Calculated properties

molybdenum thermal ALD on the Mo(110) surface by alternating Mo(C6H6)(CO)3 and (CH3)3CNH2 pulses, doses: 10 Pa for 2 s then 100 Pa for 10 s, with 5 s purges by a mean-field microkinetic model on RPBE//rev-vdW-DF2 (worse than guessing on published processes) (remark: this model missed its lab check; the model has no sink for the precursor's carbon, so any that stays limits growth; self-limited growth, with solid C favoured; the precursor alone deposits more if its residues can form a compound; growth that counts as self-limited may still rise with the dose) → net Mo growth per cycle (300 °C) 5.1 atoms/nm²